compound, symmetry, system, functional, remark, result, measured
CaCl2, Fm-3m, "(110) surface, 9.4 Å film", PBEsol, -, electron affinity (EA) 1.7 eV, -
Mg2Si, Fm-3m, "(110) surface, 6.7 Å film", HSE06, -, calculated energy band gap 0.3 eV, "bulk Mg2Si (antifluorite, Fm-3m): band gap = 0.77 eV (0 K, indirect)"
Ga4TeSe2S, P3m1, -, PBE0@PBE, -, calculated largest energy gap near the Fermi level 1.930 eV; calculated E_LUMO − E_HOMO 1.930 eV, -
LaPd2Ge2(100) surface, I4/mmm, film thickness 4.4 Å, r2SCAN, -, electronic density of states near the Fermi level (within about 0.2 eV) 0.757 states/eV per atom, -
ZrNbCN(11-20) surface, P3m1, film thickness 6.2 Å, PBEsol, -, electron work function 3.6 eV, -
Li2MgSi, P-43m, "neutral vacancy on the lithium sublattice (site 2 of 3), 32 atoms per supercell", PBEsol, -, "avg. 1NN radial relaxation around the defect (+ outward, − inward) -0.384 Å; maximum change in position of a host atom 0.780 Å", -
Ta2NbGe6, C222, -, PET-MAD-S 1.6 (machine-learned potential), -, Hill-averaged shear modulus GH 115.6 GPa; polycrystalline Young's modulus (Hill) 271.9 GPa; Γ-point frequency of the computational cell's topmost phonon branch 252.3 cm-1; formation energy referenced to the P6222 phases of TaGe2 and NbGe2 -0.584 meV per atom, -
MoVS4, Pmma, "2D form, 3-layer slab", optB88-vdW, -, electron work function 6.2 eV, -
Cd3Hg2S3Se2, R3m, -, r2SCAN, -, formation enthalpy -0.6 eV/atom, -
2H-MoSSe, P63mc, "I substituting for S, under +1.5% of biaxial strain in the (0001) plane, 1 in 8", rev-vdW-DF2, -, substitution energy E_sub 2.1 eV, -
Y2Re4SiGeC2, Amm2, -, MS2, doubtful: it includes the strain energy of another functional's geometry, formation energy referenced to the Cmcm phases of YRe2SiC and YRe2GeC -0.428 meV per atom, -
Nb4VS8, P6_3/mmc, -, PBE, doubtful, electronic density of states near the Fermi level (within about 0.4 eV) 0.300 states/eV per atom; spin polarisation in the vicinity of the Fermi level 31.48 %, -
indium(III) oxide, -, "thin film exposing the (0001) face, around 10 angstroms thick, outermost indium swapped out for yttrium", revTPSS, -, ionization potential (IP) 3.6 eV, -
L12 LaPd3, Pm-3m, -, WC, doubtful, electronic density of states near the Fermi level (within about 0.4 eV) 0.236 states/eV per atom, -
AgAu, P4/mmm, -, PBE, doubtful: it includes the strain energy of another functional's geometry, mixing energy relative to Ag and Au in the Fm-3m structure -61.74 meV per atom, -
PtNi2CuAl6(11-20) surface, P3m1, film thickness 8.2 Å, r2SCAN, -, electron work function 4.8 eV, -